First-principles data

[HSE06 + spin-orbit coupling] half-Heusler YPdBi, CB electrons: 900 K Seebeck coefficient when doped to 1e+18 carriers per cubic centimeter = -20 μV K⁻¹, 900 K Seebeck coefficient when doped to 1e+19 carriers per cubic centimeter = -43 μV K⁻¹, 900 K Seebeck coefficient when doped to 1e+20 carriers per cubic centimeter = -192 μV K⁻¹, 900 K Seebeck coefficient when doped to 1e+21 carriers per cubic centimeter = -126 μV K⁻¹
[r²SCAN + spin-orbit coupling] tetragonal Mg2ZnWN4 [I-42m], hole transport: 900 K Seebeck coefficient when doped to 1e+18 carriers per cubic centimeter = 817 μV K⁻¹, 900 K Seebeck coefficient when doped to 1e+19 carriers per cubic centimeter = 619 μV K⁻¹, 900 K Seebeck coefficient when doped to 1e+20 carriers per cubic centimeter = 421 μV K⁻¹, 900 K Seebeck coefficient when doped to 1e+21 carriers per cubic centimeter = 226 μV K⁻¹
[r²SCAN + spin-orbit coupling] TlClO4 [Pnma], holes: 900 K Seebeck coefficient when doped to 1e+18 carriers per cubic centimeter = 786 μV K⁻¹, 900 K Seebeck coefficient when doped to 1e+19 carriers per cubic centimeter = 588 μV K⁻¹, 900 K Seebeck coefficient when doped to 1e+20 carriers per cubic centimeter = 390 μV K⁻¹, 900 K Seebeck coefficient when doped to 1e+21 carriers per cubic centimeter = 198 μV K⁻¹
[HSE06] hexagonal NdAgPb [P63mc], hole transport: 900 K Seebeck coefficient when doped to 1e+18 carriers per cubic centimeter = -29 μV K⁻¹, 900 K Seebeck coefficient when doped to 1e+19 carriers per cubic centimeter = -28 μV K⁻¹, 900 K Seebeck coefficient when doped to 1e+20 carriers per cubic centimeter = -24 μV K⁻¹, 900 K Seebeck coefficient when doped to 1e+21 carriers per cubic centimeter = 28 μV K⁻¹
[r²SCAN + spin-orbit coupling] monoclinic Sr2Mg2As3 [C2/m], hole transport (remark: The undoped crystal's own electrons and holes change the coefficient by 10 μV/K or more up to 10¹⁸ per cm³ at 600 K and up to 10¹⁹ at 900 K, and the second set's often at heavier doping and lower temperature too. Those values hang on the gap, and on giving electrons and holes the same relaxation time. r2SCAN usually makes a gap too narrow. HSE06 gives these bands a gap of 1.00 eV): 900 K Seebeck coefficient when doped to 1e+18 carriers per cubic centimeter = 183 μV K⁻¹, 900 K Seebeck coefficient when doped to 1e+19 carriers per cubic centimeter = 388 μV K⁻¹, 900 K Seebeck coefficient when doped to 1e+20 carriers per cubic centimeter = 224 μV K⁻¹, 900 K Seebeck coefficient when doped to 1e+21 carriers per cubic centimeter = 43 μV K⁻¹
[HSE06 + spin-orbit coupling] CaAlO(BO3) [Ccc2], holes (remark: The holes are so heavy that they may hop rather than move in bands, which the calculation assumes): 900 K Seebeck coefficient when doped to 1e+18 carriers per cubic centimeter = 877 μV K⁻¹, 900 K Seebeck coefficient when doped to 1e+19 carriers per cubic centimeter = 679 μV K⁻¹, 900 K Seebeck coefficient when doped to 1e+20 carriers per cubic centimeter = 481 μV K⁻¹, 900 K Seebeck coefficient when doped to 1e+21 carriers per cubic centimeter = 284 μV K⁻¹
[r²SCAN + spin-orbit coupling] ruarsite (RuAsS) [P21/c], hole transport (remark: The undoped crystal's own electrons and holes change the coefficient by 10 μV/K or more up to 10¹⁹ per cm³ at 900 K, and the second set's often at heavier doping and lower temperature too. Those values hang on the gap, and on giving electrons and holes the same relaxation time. r2SCAN usually makes a gap too narrow. HSE06 gives these bands a gap of 1.51 eV): 900 K Seebeck coefficient when doped to 1e+18 carriers per cubic centimeter = 314 μV K⁻¹, 900 K Seebeck coefficient when doped to 1e+19 carriers per cubic centimeter = 592 μV K⁻¹, 900 K Seebeck coefficient when doped to 1e+20 carriers per cubic centimeter = 415 μV K⁻¹, 900 K Seebeck coefficient when doped to 1e+21 carriers per cubic centimeter = 219 μV K⁻¹
[HSE06 + spin-orbit coupling] tetragonal SrAg2O2 [I41/amd], CB electrons: 900 K Seebeck coefficient when doped to 1e+18 carriers per cubic centimeter = -637 μV K⁻¹, 900 K Seebeck coefficient when doped to 1e+19 carriers per cubic centimeter = -439 μV K⁻¹, 900 K Seebeck coefficient when doped to 1e+20 carriers per cubic centimeter = -244 μV K⁻¹, 900 K Seebeck coefficient when doped to 1e+21 carriers per cubic centimeter = -88 μV K⁻¹
[HSE06 + spin-orbit coupling] delafossite-type CuNbN2, hole transport: 900 K Seebeck coefficient when doped to 1e+18 carriers per cubic centimeter = 643 μV K⁻¹, 900 K Seebeck coefficient when doped to 1e+19 carriers per cubic centimeter = 460 μV K⁻¹, 900 K Seebeck coefficient when doped to 1e+20 carriers per cubic centimeter = 292 μV K⁻¹, 900 K Seebeck coefficient when doped to 1e+21 carriers per cubic centimeter = 182 μV K⁻¹
[HSE06 + spin-orbit coupling] triclinic HfTi3O8 [P-1], CB electrons (remark: The electrons are so heavy that they may hop rather than move in bands, which the calculation assumes): 900 K Seebeck coefficient when doped to 1e+18 carriers per cubic centimeter = -851 μV K⁻¹, 900 K Seebeck coefficient when doped to 1e+19 carriers per cubic centimeter = -652 μV K⁻¹, 900 K Seebeck coefficient when doped to 1e+20 carriers per cubic centimeter = -454 μV K⁻¹, 900 K Seebeck coefficient when doped to 1e+21 carriers per cubic centimeter = -255 μV K⁻¹
[r²SCAN + spin-orbit coupling] TlBa2SbO6 [Fm-3m], holes (remark: The undoped crystal's own electrons and holes change the coefficient by 10 μV/K or more up to 10¹⁹ per cm³ at 300 K, up to 10²⁰ at 600 K and up to 10²¹ at 900 K, and the second set's often at heavier doping and lower temperature too. Those values, of which some even have their sign reversed, hang on the gap, and on giving electrons and holes the same relaxation time. r2SCAN usually makes a gap too narrow. HSE06 gives these bands a gap of 1.10 eV): 900 K Seebeck coefficient when doped to 1e+18 carriers per cubic centimeter = -104 μV K⁻¹, 900 K Seebeck coefficient when doped to 1e+19 carriers per cubic centimeter = -96 μV K⁻¹, 900 K Seebeck coefficient when doped to 1e+20 carriers per cubic centimeter = 95 μV K⁻¹, 900 K Seebeck coefficient when doped to 1e+21 carriers per cubic centimeter = 265 μV K⁻¹
[HSE06 + spin-orbit coupling] monoclinic ScSbS3 [P21/m], CB electrons: 900 K Seebeck coefficient when doped to 1e+18 carriers per cubic centimeter = -635 μV K⁻¹, 900 K Seebeck coefficient when doped to 1e+19 carriers per cubic centimeter = -439 μV K⁻¹, 900 K Seebeck coefficient when doped to 1e+20 carriers per cubic centimeter = -244 μV K⁻¹, 900 K Seebeck coefficient when doped to 1e+21 carriers per cubic centimeter = -81 μV K⁻¹